Task: estimate the r²SCAN result for S replacing N in Si₂CN₄ (Aea2, orthorhombic) (on the 8b site with 1 C neighbours at a mean 1.21 Å).
Answer: closest sulfur–carbon distance, charge state +1 1.60 angstrom, off-center distance of the S dopant, charge state +1 0.86 angstrom, closest sulfur–carbon distance, charge state 0 1.72 angstrom, off-center distance of the S dopant, charge state 0 0.72 angstrom, closest sulfur–silicon distance, charge state -1 2.00 angstrom and off-center distance of the S dopant, charge state -1 0.82 angstrom